Simulation summary

When a hafnium adatom on nickel (111) is calculated with RPBE, the nearest-neighbour distance to Ni at the preferred adsorption site is 2.34 Å, the Δz from the clean surface's topmost atom, at the most stable binding site is 1.78 Å, the Bader charge q in the most favorable site is 1.09 e, the adatom local spin magnetic moment, magnitude, by Hirshfeld analysis at the energetically most favourable site is 0.17 μB and the relative energy of the hcp site with respect to the fcc site is -0.091 eV.

When an individual copper adatom on a two-monolayer pseudomorphic nickel film on Co(0001) is calculated with RPBE (remark: the added element's arrangement is assumed), the nearest-neighbour distance to Ni at the preferred adsorption site is 2.41 Å, the Δz from the clean surface's topmost atom, at the most stable binding site is 1.90 Å, the Bader charge q in the most favorable site is 0.08 e, the adatom local spin magnetic moment, magnitude, by Hirshfeld analysis at the energetically most favourable site is 0.05 μB and the relative energy of the hcp site with respect to the fcc site is 0.014 eV.